Simulation summary

(01-1) NaEu(C2O4)(SO3)·3H2O surface [P-1], a half-occupied layer of H termination above H, from the bulk band edges
functional: r²SCAN+rVV10
E_vac − E_VBM: 6.3 eV

(11-2) YSc3(BO3)4 surface [P-1], 4 O termination above YSc3B4O4, from the bulk band edges
functional: HSE06
E_vac − E_VBM: 8.2 eV